Formula; Symmetry; Theory; Remark; Calculated bandgap [eV]
CsAgPtF₆; P312, trigonal; HSE06; -; 4.37
Cr₄O₃F₉; P1, triclinic; HSE06; -; 1.85
BaTm₆Ge₇O₂₄; P2₁/m, monoclinic; HSE06; 4f levels left out; 5.61
Gd₆RuCl₁₀; P1̄, triclinic; r²SCAN+rVV10; -; 0.28
Ag₃Ni₂RhO₆; C2/m, monoclinic; HSE06; -; 0.00
K₂VI₄Br₂; C2/m, monoclinic; r²SCAN+U+rVV10; -; 0.32
C₁₃H₁₄MnNO₃; C2, monoclinic; HSE06; -; 5.07
C12H6N2O2S2; P21/c; HSE06; -; 1.61
2H-CrS₂; -; HSE06; -; 1.01
ordered AgInSe₁.₅S₀.₅; C2, monoclinic; HSE06; -; 1.18
YScCmSbO₇; Imma, orthorhombic; HSE06; -; 4.22
BaPa₄O₁₀; I4/mmm, tetragonal; HSE06; -; 0.00
MgC₂S₂O₆F₆; R3̄, rhombohedral; HSE06; -; 8.98
IrICl₂; P1̄, triclinic; r²SCAN+rVV10; -; 1.68
HoCu2Si2; I4/mmm; r2SCAN; 4f levels left out; 0.00
Sr2Rh4Bi3; Cmce; r2SCAN; -; 0.00